Computed values

| Crystal | Symmetry | System | Functional | Remark | Result | experimental value |
|---|---|---|---|---|---|---|
| orthorhombic PtSn$_{4}$ | Ccce, No. 68 | (001) facet, film thickness 9.6 Å | SevenNet-l3i5 (machine-learned potential) | - | surface energy 0.44 J m-2 | - |
| trigonal N$_{2}$TaW | P3m1, No. 156 | (11$\bar{2}$0) facet, film thickness 6.1 Å | r²SCAN | - | ionization potential 3.84 eV | - |
| trigonal cesium hexafluorogermanate | P$\bar{3}$m1, No. 164 | - | HSE06@PBE | - | computed band-gap energy 8.53 eV | - |
| tetragonal O$_{6}$SnSr$_{2}$Zr | P4/mbm, No. 127 | (100) facet, film thickness 11.6 Å | rev-vdW-DF2 | - | ionization potential 6.19 eV | - |
| β-Si3N4 | P63/m | O substituting for N (site 1 of 2), 1 in 16 | PBE | - | lattice parameter along the a axis 7.666 Å; length of lattice vector c 2.953 Å; avg. dopant–NN distance (3 neighbors) 1.824 Å; relative change in volume per atom 1.093 % | - |
| CaF2-type cobalt disilicide | - | (111) facet, film thickness 6.2 Å | LDA | - | computed band-gap energy 0.00 eV | - |
| ScAu2 | - | (001) film, about 13 Å thick, with Cu for the outermost Au | PBEsol+SOC | - | vacuum work function 4.57 eV | - |
| FeS | P4/nmm | sheet, 3 layers | r2SCAN+rVV10 | doubtful | vacuum work function 4.93 eV | - |
| orthorhombic hafnium titanate | Pmc2$_{1}$, No. 26 | - | PBE | - | computed direct gap E$_{g}$,dir 2.981 eV | - |
| rhombohedral indium monoselenide | R3m, No. 160 | 2D slab, 1-layer slab | PBEsol+D3(BJ) | - | ionization potential 5.96 eV | - |
| Ba2ZnAsBi | Ima2 | - | PBEsol | - | computed band-gap energy 0.47 eV | - |
| Bi2O2Se | I4/mmm | - | HSE06@PBE | - | computed direct gap E$_{g}$,dir 2.235 eV | - |
| L12 LuPd$_{3}$ | - | neutral antisite Lu on the Pd sublattice, 32-atom supercell | r²SCAN | doubtful | density of states within about 0.4 eV of the Fermi energy 0.203 states/eV per atom | - |
| monoclinic Cd$_{2}$MgS$_{4}$Zn | Cm, No. 8 | - | PBEsol | - | CBM effective mass 0.17 m_0 | - |
| lead sulfide | - | 2D slab | PBE | - | average distance from each atom to its closest neighbor 2.819 Å; vertical height h between the lowest and highest atoms 2.404 Å; mean interatomic distance between sulfur and its 4 nearest neighbouring atoms 2.819 Å | - |
| In2GaAlO6 (indium gallium aluminum oxide) | R3 | Zn-on-Al substitution, sublattice concentration 1/4 | PBE | - | maximum site-projected spin moment 0.074 μ_B | - |
| rhombohedral germanium telluride | - | neutral antisite Ge on the Te sublattice, biaxially strained by -1.6% in the (0001) plane, cell of 32 atoms | PBEsol | - | computed highest occupied to lowest unoccupied eigenvalue gap 0.000 eV | - |
| rhombohedral C$_{5}$Si$_{4}$Sn | R3m, No. 160 | neutral C-site vacancy (site 4 of 5), 30-atom supercell | PBEsol | doubtful | net spin magnetic moment per cell 0.120 μ_B; maximum site-projected spin moment 0.013 μ_B | - |
| SiGe | R3m | (11-20) surface, 13.9 Å film, hydrogen-capped | HSE06@PBE | - | ionization potential 4.82 eV | - |
| α-CdSO4 | Pmn21 | - | r2SCANh | - | computed largest eigenvalue gap in the neighborhood of the Fermi level 4.682 eV; computed highest occupied to lowest unoccupied eigenvalue gap 4.682 eV | - |
| rock-salt NaBr | Fm-3m | - | HSE06@PBE | - | computed band-gap energy 5.34 eV | band gap 7.5 eV (rock-salt, approximate) |
| In6Te4SeS | Cm | - | HSE06 | doubtful: it includes the strain energy of another functional's geometry | In$_{6}$Se$_{5}$S–In$_{6}$Te$_{5}$S mixing energy (Cm endmembers as reference) 5.042 meV/atom | - |
| fluorite-type platinum dialuminide | Fm$\bar{3}$m, No. 225 | (111) facet, film thickness 10.2 Å | PBEsol | - | average distance from each atom to its closest neighbor 2.516 Å; slab thickness between the outermost nuclei 8.062 Å; min. internuclear distance 2.496 Å | - |
| AlIn | P4/mmm | (101) surface, 10.3 Å film | PBE | - | average distance from each atom to its closest neighbor 2.921 Å; slab thickness between the outermost nuclei 8.066 Å; min. internuclear distance 2.764 Å | - |